First-principles data

TiCl2(0001) surface [P63/mmc, No. 194] was studied in r²SCAN+rVV10, where its ionization energy equals 4.46 eV. CsNi2CoO6 [Cmcm, No. 63] was studied in r²SCAN+U, where its net magnetic moment equals 0.00 μB/atom. Within PBE0, LuBO3 [P63/m, No. 176] is found to have a static dielectric constant of 8.9. CaLa2Bi2HfO4 [Amm2] was studied in r²SCAN, for the best-conducting or the mean polarisation, where its energy of the lowest plasmon for the best-conducting or the mean polarisation equals 2.04 eV. Within r2SCAN, Ti2CO [R-3m, No. 166] is found to have a phonon-limited resistivity at 300 K along the best direction in r2SCAN of 11.82 μΩ cm, a ratio of the highest to the lowest resistivity by direction in r2SCAN of 3.44, a phonon-limited resistivity at 77 K by Ziman's formula of 0.81 μΩ cm, a rise of the phonon-limited resistivity with temperature at 300 K in r2SCAN of 0.455 % per K, a Drude lifetime of the electrons at 300 K in r2SCAN of 9.6 fs and a plasma energy in r2SCAN of 5.74 eV. KBa2CrNbReO9 [P3m1] (transition: Curie) was studied in r²SCAN linear response, where its mean-field Curie temperature by linear response equals 496 K, its Curie-Weiss temperature by linear response equals 496 K and its magnon bandwidth by linear response equals 158 meV. Hf2Co2SnSb [P321, No. 150] was studied in r2SCAN, where its volume equals 17.2 Å³/atom. CuRhO2 [P63/mmc, No. 194] was studied in r²SCAN+U, quasi-harmonic to first order, where its thermal expansion along c at 300 K by r2SCAN+U equals 3.4 10⁻⁶/K. Within linear response in r²SCAN, CsCl-type LaIn [Pm-3m, No. 221] (spin-orbit: if heavy) is found to have an electron-phonon coupling λ of 0.25. red lead (Pb3O4) was studied in strained cells' levels (r²SCAN, without spin-orbit coupling), where its holes' deformation potential equals 1.2 eV. HgCd2 [P63/mmc, No. 194] was studied in r²SCAN+rVV10, where its plasma frequency along a equals 6.97 eV, its plasma frequency along b equals 6.97 eV, its plasma frequency along c equals 8.02 eV and its highest plasma frequency of any direction equals 8.02 eV. Within Meep, on r²SCAN, Dy2Ni3P3O [P4/nmm, No. 129] is found to have a wire-grid extinction ratio at 193 nm of 38.6 dB and a wire-grid transmittance at 193 nm of 27 %.